Computed values

B substituting for Si at the metastable form of the coincidence interface of C54 TiSi2(001) with N-terminated wurtzite AlN(000-1) (most stable site, one solute atom per 0.79 nm², matched at 4:9 surface cells, rotated by 0.1°, AlN strained by 2.5% and 1.9%, with a the shortest axis and c the longest) was studied in r2SCAN (remark: an idealized interface, with no sites tried inside the AlN; the clean interface may be only metastable), where its shortest B-N distance from the solute equals 1.57 Å, its shortest B-Si distance from the solute equals 2.16 Å, its net Bader charge of the B solute equals -0.42 e and its atomic volume of the B solute (Voronoi) equals 11.5 Å³.